Simulation summary

underdense amorphous InGaZnO₄ of density 5.24 g/cm³, O atom (neighbours Zn at 1.94 Å (which has 4 O), Zn at 1.96 Å (4 O), In at 2.00 Å (4 O); 3.72 Å from the defect) at an O vacancy (charge 0; the missing O was bonded to 1 In, 1 Ga and 1 Zn; nearest metals Zn at 1.7 Å, In at 1.7 Å, Ga at 2.8 Å, In at 3.1 Å and Ga at 3.3 Å), 1 eV broadening applied, energy calibrant: measured ZnO peak / LAK with a full core hole on r2SCAN geometries (remark: such values missed their lab check; a learned potential made the glass) / onset of the O K-edge absorption (where the cross-section reaches 0.25 Mb): 530.40 eV / centroid of the O K-edge absorption (over 528 to 548 eV): 538.29 eV / peak energy of the O K-edge absorption (the only peak): 536.3 eV
amorphous HfO₂ surface with an OH density of 6.7 nm⁻², reaction OH* + benzotriazole → C6H4N3* + H2O, 1.19 nm² surface unit cell / optB88-vdW//r2SCAN+rVV10 (remark: not checked against measurements; one patch of a glass that a learned potential made; other bonds change too) / reaction energy (from the separated reactants to the adsorbed products): -1.17 eV / reaction energy (from the separated reactants to the separated products): 0.65 eV / desorption energy of the gaseous product: 1.82 eV